Simulation summary

ZrInNaF6 in P312, trigonal
functional: GW (G0W0@HSE06)
theoretical smallest valence-to-conduction band gap at the same k-point: 7.672 eV